First-principles data

DFT-HSE06 gives the P interstitial in MgZn7Se8 in F-43m (chemically ordered alloy) (remark: a lower state may be missing; a further charge may be stable; this method missed its lab check) a lowest stable charge of -1 e.